Calculated properties

r2SCAN gives Zn₅Sr₂Si₃ [P4mm, tetragonal] an E_form of -0.4 eV atom⁻¹.
r2SCAN+D4 gives AuBiSeBr₂ [Cmcm, orthorhombic] a mean atomic volume of 28 Å³/atom.
r2SCANh gives Nb₄K₂Cs₂S₁₁ [C2, monoclinic] a calculated VBM–CBM gap of 1.9 eV.
PBEsol with the coupling to phonons gives AuLiGe [F4̄3m, cubic] a Sommerfeld coefficient of 4.90 mJ/(mol K²).
r2SCAN gives CaGeP₂S₆ [Pc, monoclinic] a mean atomic volume of 22 Å³/atom.
optB86b-vdW gives ordered AlSb₀.₅As₀.₅ [R3m, rhombohedral] a mean atomic volume of 26 Å³/atom.
r2SCAN+rVV10 predicts that BiTmPbS₄ [Pnma, orthorhombic] (temperature: 300) has a max. principal κ_L (300 K, BTE, r2SCAN) of 1.54 W/mK, an average lattice thermal conductivity κ_L at room temperature without isotope scattering (Boltzmann transport equation, r2SCAN) of 1.01 W/mK, a four-phonon contribution to the total scattering rate of heat-carrying phonons at room temperature (BTE, r2SCAN) of 15 % and a cutoff MFP giving half of the total lattice thermal conductivity at room temperature by the BTE with the r2SCAN meta-GGA of 14.0 nm.
r2SCAN predicts that Na4HfMo4O16 [I41/a] has a ρ of 4.29 g/cm3, a signed distance to the hull of all other phases (positive above) of -6 meV per atom and a cohesive energy E_c of 5.55 eV atom⁻¹.
r2SCAN predicts that Ta2MoS6 [P3m1] has a width of the photon-energy range with indefinite permittivity of 0.40 eV, a chroma √(a*² + b*²) of 8, an a* value of 0.00, a b* of -8, a lowest of the three principal plasma energies of 0.15 eV and a fraction of incident solar radiation absorbed by a flat surface of 65 %.
r2SCAN+rVV10 predicts that PbGe₂Br₃Cl₃ [P31m, trigonal] has a wavenumber of the softest optical phonon of -80 cm⁻¹ and a frequency of the highest optical mode at the Γ point (LO–TO splitting included) of 227 cm⁻¹.
r2SCAN+rVV10 gives AlGaSe₃ [Cc, monoclinic] a mean atomic volume of 25 Å³/atom.
r2SCAN+rVV10 predicts that tetragonal BiOI [P4/nmm, tetragonal] has a m_h* along the heaviest direction of 8.50 m₀, a splitting between the top two valence bands at the VBM of 0.17 eV, a closest approach in energy of the next band to the lowest conduction band in the vicinity of the CBM of 0.63 eV, a smallest separation ΔE_min to the next band for near-edge hole states of 0.00 eV and a mean effective mass m* of the heavier charge carrier of 0.75 m₀.